Computed values

Within r2SCAN, Ge:Pb (Fd-3m, [Pb] = 3.4×10²⁰ cm⁻³, 0.781% of Ge sites) (non-SOC calculation, ordered array of neutral impurities, host at its undoped r2SCAN lattice constants, conduction band edge defined at L) (remark: the same calculation in HSE06 missed its lab check; other states lie between the host-like edges; the band edge that is followed isn't the host's outermost in this method) is found to have a calculated ΔE_g on doping (host-like band edges) of -0.021 eV.

Within r2SCAN, cubic ZnS (F-43m) with I on 1.56% of the S sites (4.0×10²⁰ cm⁻³) (periodic array of neutral dopants, at the undoped r2SCAN lattice, no spin-orbit coupling) (remark: the same calculation in HSE06 missed its lab check) is found to have a calculated ΔE_g on doping (host-like band edges) of -0.006 eV.

Within LAK on r2SCAN geometries, anatase TiO2 (I41/amd) containing 1.8×10²¹ cm⁻³ substitutional Si on Ti sites (6.25% site fraction) (non-SOC calculation, ordered array of neutral impurities, host at its undoped r2SCAN lattice constants) (remark: the same calculation in HSE06 missed its lab check; other states lie between the host-like edges) is found to have a calculated ΔE_g on doping (host-like band edges) of 0.003 eV.